1. ZrO2 in P-62m: DFT (PBE) formation enthalpy -3.27 eV atom⁻¹ [expt.: ZrO2 (monoclinic, P21/c): formation enthalpy -1100.6 kJ/mol, or -3.8023 eV/atom (298 K)]
2. LiLuSi2N4 in Pc, monoclinic: HSE06 hybrid DFT calculated smallest direct gap 5.15 eV
3. Sc2Sn3I8Br4 in C2/m, monoclinic: r2SCAN+rVV10 V/N 37.4 Å³ per atom
4. CoRhZn2 in Fm-3m, cubic: DFT (PBEsol) largest atomic magnetic moment 1.00 Bohr magnetons, magnetization 0.00 T, absolute DOS spin polarization at E_F 0.0 %, ferromagnetic stabilization energy relative to the lowest competing magnetic order -6 meV per magnetic atom
5. ScGaO3 in R-3: vdW-DF-cx V/N 10.7 Å³ per atom
6. NpF3 in P63/mmc, hexagonal: r2SCAN+rVV10 volumetric mass density 9.25 g/cm^3, formation energy ΔE_cp relative to the most competing phases 74 meV per atom, atomisation energy per atom 6.04 eV atom⁻¹ [expt.: NpF3 (P-3c1): density 9.12 g/cm³ (given as specific gravity)]
7. Sr3Fe2W2O12 in R3, rhombohedral: r2SCAN+U volumetric mass density 6.45 g/cm^3
8. BaFe2P2 in I4/mmm, tetragonal: DFT (PBEsol) net magnetic moment μ 0.00 μ_B/atom
9. Pt4Zn5Ga3 in P-43m, cubic: r2SCAN meta-GGA formation enthalpy -0.50 eV atom⁻¹
10. Cr2VO7 in P1: r2SCAN+U largest atomic magnetic moment 2.27 Bohr magnetons, magnetization 0.00 T, ferromagnetic stabilization energy relative to the lowest competing magnetic order -2 meV per magnetic atom
11. cubic Laves phase LuIr2: DFT (PBE) B_0 208 GPa
12. TlScS2 in P-3m1: HSE06 hybrid DFT V/N 23.6 Å³ per atom
13. spinel Co2SiO4, element: Co: r2SCAN+U+V average Hubbard interaction ⟨U⟩ by the linear-response (LR) method at the r2SCAN level 6.71 eV, mean linear-response V (metal–ligand, r2SCAN) 0.74 eV
14. Ca2SeI2 in P-3m1: HSE06 hybrid DFT calculated band-gap energy 3.70 eV
15. (S4)(BBr4)2 in C2/m: r2SCAN+D4 calculated smallest direct gap 0.97 eV
16. LuPdGa in P-62m, hexagonal: r2SCAN meta-GGA volumetric mass density 10.44 g/cm^3, formation energy ΔE_cp relative to the most competing phases 15 meV per atom, atomisation energy per atom 4.66 eV atom⁻¹, density of states at the Fermi energy 0.68 per eV per atom